First-principles data

When AlGaN₂ [R3m] (+0.8% biaxial strain in the (0001) plane) is calculated with DFT-LDA, the energy relative to the unstrained cell is 1.848 meV/atom and the mean in-plane stress, positive in tension is 3.826 GPa.
We ran DFT-LDA on La₂AgF₈ [C2/m] and found that its density of states within about 0.4 eV of the Fermi level is 0.248 states/eV per atom.
When Al₂Ge₂O₇ [C2/m] is calculated with GGA-PBEsol, the elastic Debye temperature is 619.0 K.
We ran LAK on SrCa2CuN [P4/mmm] and found that its density of states within about 0.2 eV of the Fermi level is 0.567 states/eV per atom.
We ran rVV10 on Ge₂Sn₃S₄Se₆ [P3m1] and found that its volume is 24.2 Å³ per atom.
When SrCd2Bi2 [P-3m1] is calculated with r2SCAN meta-GGA, the volume is 32.7 Å³ per atom.
When RuAl2 [I4/mmm] (-1.5% uniaxial strain along [110]) is calculated with r2SCAN meta-GGA (remark: without LO-TO splitting), the highest zone-center phonon frequency is 457 cm⁻¹.
When Mg3Pd6Ag2Au [C2/m] is calculated with GGA-PBEsol, the density of states within about 0.4 eV of the Fermi level is 0.423 states/eV per atom.
When BaMgTe₂ [R3̄m] is calculated with r2SCAN meta-GGA, the volume is 34.4 Å³ per atom.
We ran r2SCAN meta-GGA on La₄Ga₂SiGe₅ [C2] and found that its volume is 23.5 Å³ per atom.
When KHgBiBr₃Cl₃ [P1] is calculated with GGA-PBEsol (remark: doubtful: it relaxed to a cell whose proportions differ from the given one's by over 8%), the lowest optical phonon at the zone centre (negative if imaginary) is 24.01 cm⁻¹, the mean electronic relative permittivity is 3.699 and the long-wavelength refractive index (mean over directions) is 1.923.
When YZn₂SbO₆ [R3] is calculated with r2SCAN+D3(BJ), the volume is 11.8 Å³ per atom.